Simulation summary

Task: estimate the r²SCAN result for Sb solute at the (101̄2)[12̄10] symmetrical tilt grain boundary in hcp Ru (solute concentration at the boundary of 1 atom/0.69 nm²) (remark: not checked against measurements).
Answer: surface segregation energy from a substitutional site in bulk Ru, solute left at its as-cleaved site (negative if bound) -1.48 eV

Q: What does rev-vdW-DF2 give for the band of the bend of OH bonded to Si (mixed with the Si-O stretch of OH bonded to Si; the lower in wavenumber of 2 such; one mode per cell) at the reacting site after the step O-Hf(C5H5)(OH)2* + H2O → O-Hf(OH)3* + CpH (earlier: HfCp(NMe2)3 binds at O-H and loses NMe2 as HNMe2, then H2O replaces the grafted group's NMe2 with OH, releasing HNMe2 (twice)) on hydroxylated (101) face of α-cristobalite SiO₂ with 4.9 OH nm⁻² present as single silanols (1.6 nm² surface cell) (remark: not checked against measurements; the product may have lower forms)?
A: The infrared intensity per cell for polarization perpendicular to the surface is 19 km/mol.

Task: estimate the binary-encounter-Bethe (BEB) theory on G0W0 levels//ωB97X-D3(BJ) result for gaseous WF (name: tungsten monofluoride) (remark: not checked against measurements).
Answer: maximum total electron ionization cross section σ_max 7.77 Å² and electron energy at which the ionization cross section peaks 70 eV

Q: What does HSE06 give for the Sr-S pair (Sr_Hf–S_O) in monoclinic HfO₂ (ground-state configuration in each charge state) (remark: its two charges lie on unlike sites or axes; not checked against measurements)?
A: The defect level E(0/-2) − Ev, hydrostatic strain with ΔV/V₀ = -1.5% is 2.652 eV, the defect level E(0/-2) − Ev, hydrostatic strain with ΔV/V₀ = +1.5% is 2.612 eV, the (0/-2) charge transition level above the VBM at -2% biaxial strain in the (001) plane is 2.852 eV, the (0/-2) charge transition level above the VBM at +2% biaxial strain in the (001) plane is 2.477 eV, the Fermi level above EV at which the stable charge state changes between 0 and -2, at -1% strain under uniaxial stress along [100] is 2.645 eV and the Fermi level above EV at which the stable charge state changes between 0 and -2, at +1% strain under uniaxial stress along [100] is 2.610 eV.

Q: What does HSE06 ΔSCF on r²SCAN+rVV10 geometries give for an O atom (bonded to Mo; accepting an H bond from O; one of 2 alike) of intact adsorbed MoO2Cl2 on Ge(100)-(2×1) with one OH and one H coadsorbed on each dimer in a non-alternating arrangement along the row (adsorbed at a surface density of 0.78 × 10¹⁴ per cm²) (remark: not checked against measurements; less sure, as electrons probably drifted into a level that the hole pulls down)?
A: The O 1s core-electron binding energy shift (ΔCEBE) relative to O bound to Mo in an isolated MoO₂Cl₂ molecule is -2.56 eV.

Task: estimate the r²SCAN+rVV10 result for the reaction P=O + HCl → P(Cl)-OH of one molecule with one P=O bond in glassy phosphosilicate network of composition Si₃₂P₄O₇₄ with 0.125 P atoms per Si (for a typical P=O bond of 1.45 Å, d(P–O) = 1.45, 1.55, 1.55, 1.59 Å at the attacked P, doubly bonded O coordinated to 1 P) (remark: this method missed its lab check on reaction energies; the glass is a bond-switching model).
Answer: free energy change of the reaction at 25 °C with every gaseous species at 1 bar 1.52 eV, free energy change of the reaction at 400 °C with every gaseous species at 1 bar 2.12 eV and free energy change of the reaction at 900 °C with every gaseous species at 1 bar 2.90 eV

Q: What does rev-vdW-DF2 give for the reaction Mo(CH3C(O)CC(CH3)O)(acac)* → Mo(acac)* + CH3C(O)CC(CH3)O* on Mo(110) precovered with 11.4 O per nm² (1.75 nm² cell, acac: acetylacetonate) (remark: this method missed its lab check on clean surfaces' barriers; the layer has a lower arrangement that the search missed; the layer rearranges into a higher form than its reference, and a lower one may exist; the barrier may be too low, as DFT didn't follow the whole path)?
A: The Ea,rev (from separately adsorbed products) is 2.88 eV.

Task: estimate the PBEsol ΔSCF on r²SCAN+rVV10 geometries result for a Zn atom (in C2H5Zn; bonded to C, and to 3 Pt of the surface) of the adsorbed product of the step ZnEt2 → ZnEt* + Et* on bare Pt(111) (coverage 0.94 per nm²) (remark: its lab check passed, but had no case like this; the program warned about the relaxation's electronic state; its calibration, in a metal, may not carry over; the product may have lower forms).
Answer: Zn 2p3/2 core-level binding energy (CLBE, Fermi-level reference, aligned to one measured peak) 1020.64 eV

Task: estimate the RPBE result for N diffusion along the coincidence interface of Ir(111) with Al-terminated α-Al₂O₃(0001) (lattices matched 3:1 by surface cells, in-plane rotation 30°, Al₂O₃ lattice strained to fit by -1.1% and -1.1%) (remark: the same calculation in r2SCAN missed its lab check; an idealized interface; the cell's two interfaces act on each other across the thin layer).
Answer: activation energy for migration of interstitial N along [1̄01] 1.30 eV and activation energy for migration of interstitial N along [12̄1] 1.30 eV

Q: What does r²SCAN give for RuSi (Pm-3m) (under a constant hydrostatic pressure of 8 GPa, in tension along [111], other stresses relaxed, stress and strain counted from the hydrostatic state) (remark: not checked against measurements; in r2SCAN an instability sets in before the peak)?
A: The tensile σ_ideal (first true-stress peak) is 25.5 GPa and the engineering strain at the peak of the tensile stress–strain curve is 22.5 %.

Q: What does r²SCAN give for an ordered alloy with V substituting for 1 of 8 Ti atoms in titanium nitride (TiN) (Fm3̄m) (neutral Ti7VN8 cell of symmetry Fm-3m, in tension along [100], other stresses relaxed)?
A: The net magnetic moment M per 16-atom cell at tensile strain ε = 0% is 1.22 μB, the net magnetic moment M per 16-atom cell at tensile strain ε = 1% is 1.22 μB, the net magnetic moment M per 16-atom cell at tensile strain ε = 2.5% is 1.21 μB, the net magnetic moment M per 16-atom cell at tensile strain ε = 5% is 1.22 μB, the net magnetic moment M per 16-atom cell at tensile strain ε = 7.5% is 1.24 μB and the net magnetic moment M per 16-atom cell at tensile strain ε = 10% is 1.27 μB.

Q: What does HSE06 ΔSCF on r²SCAN+rVV10 geometries give for a C atom (in C2H5; bonded to 2 H and C, and to Zn of the surface) of the adsorbed product of the step ZnEt2 → ZnEt* + Et* on bare wurtzite ZnO(10-10) (coverage 0.75 per nm²) (remark: its lab check passed, but had no case like this; the product may have lower forms)?
A: The C 1s binding energy (referenced to the vacuum level of the adsorbate-free surface, calibrated to one measured line) is 288.16 eV.